YSc2GaN in P4/mmm | r2SCAN meta-GGA | DOS within ~0.2 eV of E_F: 0.439 states/eV per atom | ħω_p (directional average): 3.076 eV | intraband plasma frequency ω_p (E ∥ ab): 3.068 eV | ħω_p,c: 3.093 eV | (ρλ)_avg over directions: 20.29 10⁻¹⁶ Ω m² | basal-plane ρλ: 20.19 10⁻¹⁶ Ω m²
PtIn4 in Pm-3m, on the lattice of CoIn4 | HSEsol | DOS within ~0.2 eV of E_F: 0.345 states/eV per atom